crystal & space group & case & method & remark & E$_{f}$ [eV] \\
\hline
NiRhNb$_{6}$ & Pm$\bar{3}$ & neutral antisite Ni on the Rh sublattice (Ni$_{Rh}$), 32-atom cell, from the pure elements & SCAN & doubtful: it includes the strain energy of another functional's geometry & 1.18 \\
CoGeTe & Pbca & neutral Ge self-interstitial (Ge$_{i}$), 24-atom cell, from the pure elements & r2SCAN+rVV10 & - & 3.78 \\
In$_{12}$MgCa$_{3}$ & P4/mmm & neutral Ca self-interstitial (Ca$_{i}$), 32-atom cell, from the pure elements & r²SCAN & - & 0.20 \\
LaHCl$_{2}$ & P6$_{3}$/mmc & neutral La vacancy (V$_{La}$), 32-atom cell, from the pure elements & r2SCAN+D3(BJ) & - & 8.92 \\
Ti3SiO8 & Pm & neutral Ti vacancy (site 1 of 3), 24-atom cell, from the pure elements & HSE06 & doubtful: it includes the strain energy of another functional's geometry & 15.30 \\
AlCu$_{3}$Ca$_{2}$Ge$_{4}$ & P$\bar{4}$m2 & neutral O in an interstitial position (O$_{i}$), 30-atom cell, from the pure elements & MACE-MPA-0 (machine-learned potential) & - & -2.87 \\
YScZn6 & P4/mmm & neutral Zn vacancy (next to 2 Sc, 4 Y and 8 Zn), 32-atom cell, from the pure elements & HSE06 & doubtful: it includes the strain energy of another functional's geometry & 1.89 \\
Cs$_{3}$As & P6$_{3}$cm & neutral Cs vacancy (V$_{Cs}$) (next to 4 As and 8 Cs), 24-atom cell, Cs-rich & PET-OMat-S (machine-learned potential) & - & 0.37 \\
VCrMnGe & F-43m & neutral V-on-Ge antisite, 32-atom cell, from the pure elements & r2SCAN+rVV10 & doubtful: it includes the strain energy of another functional's geometry & -0.40 \\
Al$_{8}$Mo$_{2}$Ti & Cm & neutral Mo vacancy (V$_{Mo}$) (next to 11 Al and 1 Ti), 33-atom cell, from the pure elements & LDA & doubtful: it includes the strain energy of another functional's geometry & 1.89 \\
Ti$_{3}$SiCN & P$\bar{3}$m1 & neutral C vacancy (V$_{C}$), 48-atom cell, from the pure elements & PET-OMat-S (machine-learned potential) & - & 2.36 \\
ordered Sn$_{0.5}$Ge$_{0.5}$S$_{0.25}$Te$_{0.75}$ & Pm & neutral Te vacancy (V$_{Te}$) (next to 1 Ge and 2 Sn), 32-atom cell, from the pure elements & LDA & doubtful: it includes the strain energy of another functional's geometry & 1.85 \\
Ti4AlSnC2 & P-6m2 & neutral Al vacancy, 32-atom cell, from the pure elements & HSE06 & doubtful: it includes the strain energy of another functional's geometry & 3.23 \\
Pt$_{4}$Zr$_{3}$Sb$_{4}$ & I$\bar{4}$2m & neutral antisite Sb on the Zr sublattice (Sb$_{Zr}$) (site 1 of 2), 33-atom cell, from the pure elements & PBEsol & - & 2.92 \\
Mo$_{5}$Nb$_{2}$Ta & I4/mmm & neutral H in an interstitial position (H$_{i}$), 32-atom cell, from the pure elements & r2SCAN+D3(BJ)-ATM & - & -0.07 \\
SrLaPt2P2 & P63/mmc & neutral La-on-Pt antisite, 48-atom cell, from the pure elements & r2SCAN+D3(BJ)-ATM & - & 2.49 \\
InRh$_{2}$Zr$_{2}$ & P4/mbm & neutral In self-interstitial (In$_{i}$), 30-atom cell, from the pure elements & PBEsol & doubtful & 2.24 \\
ZrTaIr6 & P4/mmm & neutral Ir-on-Zr antisite, 32-atom cell, from the pure elements & HSE06 & doubtful: it includes the strain energy of another functional's geometry & 5.01 \\
Na2HgBr4 & Cmmm & neutral Br vacancy (5-fold site), 28-atom cell, from the pure elements & r2SCAN+D4 & - & 2.94 \\
Y$_{2}$La$_{9}$Ca & P4/mmm & neutral La vacancy (V$_{La}$) (site 1 of 4), 24-atom cell, from the pure elements & SevenNet-0 (machine-learned potential) & - & 0.48 \\
CuNiPd$_{6}$ & C2/m & neutral Pd vacancy (V$_{Pd}$) (next to 3 Cu, 1 Ni and 8 Pd), 32-atom cell, from the pure elements & r²SCAN & - & 1.29 \\
In5Al3As4Sb4 & R3m & neutral As vacancy (site 1 of 4), 48-atom cell, from the pure elements & MACE-MPA-0 (machine-learned potential) & - & 2.67 \\
Ga$_{9}$AgY$_{2}$ & P4/mmm & neutral Ga vacancy (V$_{Ga}$) (site 2 of 4), 24-atom cell, from the pure elements & LDA & doubtful: it includes the strain energy of another functional's geometry & 1.23 \\
Ta4V3 & P6/mmm & neutral Ta-on-V antisite, 28-atom cell, V-rich & PET-OMAD-S (machine-learned potential) & - & 0.38 \\